Simulation summary

Formula, System, Method, Remark, Result
amorphous In-Ga-Zn-O (In:Ga:Zn = 1:3:2), nearest metal to an H on metal at an O vacancy holding one H (charge -1; with two electrons trapped on metals), HSE06 ΔSCF on r2SCAN geometries, not checked against measurements; a learned potential made the glass; some sites may ionize in a larger cell; some sites include a lasting rearrangement of the glass; most sites are probably less stable than at charge +1, scatter (1σ) of the core-level Ga 2p binding-energy shift (over 15 sites where that is Ga) 0.22 eV
amorphous oxide of In and Ga in the atomic ratio 1:1, metal atom (of those within 4 Å) whose 1s level changes most at an O vacancy (charge +2), r2SCAN ΔSCF, not checked against measurements; a learned potential made the glass; some sites include a lasting rearrangement of the glass, scatter (1σ) of the core-level Ga 2p binding-energy shift (over 11 sites where that is Ga) 0.47 eV